First-principles data

[r2SCAN+rVV10] SrCaGa₆ (I4̄m2): formation energy = -0.51 eV/atom
[r2SCAN] HoAgCdZn (F-43m): density = 9.47 g/cm³, states at Fermi level = 0.362 per eV per atom